First-principles data

Within r2SCAN meta-GGA, Y4Ga12Sn (space group Im-3m) is found to have an absorption of a small sphere in water (400 to 700 nm) of 10 μm²/μm³ and an absorption of a small sphere in water (700 to 1350 nm) of 2.7 μm²/μm³.
orthorhombic Sc3Ag2Sn (space group Cmmm) was studied in r2SCAN meta-GGA, where its absorption of a small sphere in water (400 to 700 nm) equals 20 μm²/μm³ and its absorption of a small sphere in water (700 to 1350 nm) equals 8.3 μm²/μm³.